Compound, Space group, System, Theory, Remark, Result, experiment
Ce2GeBr2, P-3m1, -, MS0, -, DOS near E_F (about ±0.2 eV) 0.809 states/eV per atom; electron spin polarization in an energy window around E_F 98.22 %; largest atomic spin magnetic moment 0.901 μ_B, -
NbV5, P-3m1, -, DFT (PBEsol), -, DOS near E_F (about ±0.2 eV) 1.607 states/eV per atom; G_Hill 40.85 GPa; polycrystalline Young's modulus (Hill) 114.4 GPa; elastic tensor component C11 242.9 GPa; elastic tensor component C12 160.6 GPa; elastic tensor component C13 172.5 GPa, -
MnCrB8, P2/m, -, DFT (LDA), -, DOS near E_F (about ±0.2 eV) 0.267 states/eV per atom; electron spin polarization in an energy window around E_F 28.94 %; largest atomic spin magnetic moment 0.406 μ_B, -
BaIrGa6, P4/mmm, -, DFT (PBEsol), -, DOS near E_F (about ±0.2 eV) 0.368 states/eV per atom, -
NiZrGeAs, P4/nmm, under 4 GPa pressure, DFT (LDA), "doubtful: the average over energy may be far from the value at the Fermi level itself, and can even change the other way", DOS near E_F (about ±0.2 eV) 0.791 states/eV per atom, -
Ta4CoAl3, Cm, -, DFT (PBEsol), -, DOS near E_F (about ±0.2 eV) 0.843 states/eV per atom; electron spin polarization in an energy window around E_F -5.01 %; largest atomic spin magnetic moment 0.478 μ_B, -
Ni2PdSn, Ama2, under 4 GPa pressure, hybrid DFT (HSE06), -, DOS near E_F (about ±0.2 eV) 0.302 states/eV per atom, -
Au2PbSb, P4/mmm, in the unit cell of Au2SnSb, rMS-RPBEl, -, DOS near E_F (about ±0.2 eV) 0.422 states/eV per atom; mean Fermi speed 11.70 10⁵ m/s, -
LiScZrCoCu2Al3, Pm, -, DFT (LDA), -, DOS near E_F (about ±0.2 eV) 0.745 states/eV per atom, -
Y4Au2ZnGa, R-3m, -, HSEsol, -, DOS near E_F (about ±0.2 eV) 0.492 states/eV per atom, -
SmMnGe, P4/nmm, -, DFT (PBEsol), -, DOS near E_F (about ±0.2 eV) 3.354 states/eV per atom; electron spin polarization in an energy window around E_F 66.55 %; largest atomic spin magnetic moment 5.486 μ_B, -
Zr2CoPtCu2Ga2, P-4m2, -, DFT (r2SCAN), -, DOS near E_F (about ±0.2 eV) 0.600 states/eV per atom, -
ordered ZnGa0.5Al0.5, Pmma, -, DFT (r2SCAN), -, DOS near E_F (about ±0.2 eV) 0.279 states/eV per atom, -
Pb3Se4, C2/m, in the unit cell of Sn3Se4, TM, -, DOS near E_F (about ±0.2 eV) 0.455 states/eV per atom, -
MnIr2Zn, P4/mmm, -, vdW-DF-cx, not the ground state, DOS near E_F (about ±0.2 eV) 0.794 states/eV per atom; mean Fermi speed 4.126 10⁵ m/s; electron spin polarization in an energy window around E_F 17.41 %; largest atomic spin magnetic moment 0.757 μ_B, -
Al5N3PAs, R3m, in the unit cell of Ga5N3PAs, DFT (LDA), doubtful, DOS near E_F (about ±0.2 eV) 0.082 states/eV per atom, -
Ag5Au2SnSb, Imm2, -, DFT (LDA), -, DOS near E_F (about ±0.2 eV) 0.270 states/eV per atom, -
NbRuCoGa, F-43m, -, MS-PBEl, -, DOS near E_F (about ±0.2 eV) 0.383 states/eV per atom; mean Fermi speed 3.415 10⁵ m/s; electron spin polarization in an energy window around E_F 99.22 %; largest atomic spin magnetic moment 1.173 μ_B, -
Ni2CuSn, Ama2, under 4 GPa pressure, DFT (r2SCAN), -, DOS near E_F (about ±0.2 eV) 0.547 states/eV per atom, -
NbRuFeIn, F-43m, -1.5% biaxial strain in the (001) plane, PBEsol+SOC, -, DOS near E_F (about ±0.2 eV) 0.265 states/eV per atom; mean Fermi speed 2.088 10⁵ m/s, -
BaFe2Si, P63/mmc, -, HISS, doubtful: the cell isn't fully relaxed, DOS near E_F (about ±0.2 eV) 0.534 states/eV per atom; electron spin polarization in an energy window around E_F -67.20 %; largest atomic spin magnetic moment 2.945 μ_B, -
TiRu3Al5, Imm2, under 7.5 GPa pressure, DFT (LDA), -, DOS near E_F (about ±0.2 eV) 0.424 states/eV per atom, -
VMo3, Fm-3m, under 5 GPa pressure, DFT (r2SCAN), -, DOS near E_F (about ±0.2 eV) 0.501 states/eV per atom; mean Fermi speed 6.829 10⁵ m/s, -
WN, Pnma, -, DFT (PBEsol), -, "DOS near E_F (about ±0.2 eV) 0.403 states/eV per atom; G_Hill 239.3 GPa; polycrystalline Young's modulus (Hill) 597.5 GPa; polycrystalline Poisson's ratio ν (Hill average) 0.249; longitudinal wave speed c_L in a polycrystal 6.582 km s⁻¹; speed of sound (shear waves, polycrystal) 3.807 km s⁻¹", WN (phase not stated): Young's modulus = 390 GPa (single crystal)
Pt3Ag5, R-3m, -, hybrid DFT (HSE06), doubtful, DOS near E_F (about ±0.2 eV) 0.281 states/eV per atom, -
Mg2Sc2Hf, I4/mmm, in the unit cell of Mg2Sc2Ti, DFT (LDA), -, DOS near E_F (about ±0.2 eV) 0.869 states/eV per atom, -
W2CoPt2Ni, P4mm, -, WC, -, DOS near E_F (about ±0.2 eV) 1.084 states/eV per atom; electron spin polarization in an energy window around E_F -46.94 %; largest atomic spin magnetic moment 1.836 μ_B, -
Cs2AgGeBr5Cl, I4mm, -, LAK, -, DOS near E_F (about ±0.2 eV) 0.135 states/eV per atom, -
V7Rh, I4/mmm, -, LAK, -, DOS near E_F (about ±0.2 eV) 0.873 states/eV per atom, -
tungsten diphosphide, Cmc21, [100]–[001] shear strain: +1.2%, vdW-DF-cx, -, DOS near E_F (about ±0.2 eV) 0.177 states/eV per atom, -
PdSn4, Ccce, "ε_[100] = +3%, uniaxial", WC, -, DOS near E_F (about ±0.2 eV) 0.413 states/eV per atom, -
SrCoSn2Ge, I4mm, -, r2SCAN+rVV10, -, DOS near E_F (about ±0.2 eV) 0.448 states/eV per atom, -